Calculated properties

We ran AM05 on CoAg2Cu3Sn6 [P3m1, no. 156] (remark: doubtful: it includes the strain energy of another functional's geometry) and found that its E_form is 0.1 eV per atom. When CdGa4Sb4Se [R3m] (+1.6% biaxial strain in the (0001) plane, other dimensions held) is calculated with r2SCAN, the strain energy per atom is 5.436 meV per atom and the mean in-plane stress σ_∥ (positive = tensile) is 1.937 GPa. We ran r2SCAN on BaLa2Nb2O9 [I4/mmm] (+0.5% uniaxial strain along [100]) (remark: doubtful) and found that its orientationally averaged effective hole mass (harmonic average) is 1.814 mₑ. We ran PBEsol on Ga2AlN2P [Imm2, no. 44] and found that its E_form is -0.5 eV per atom.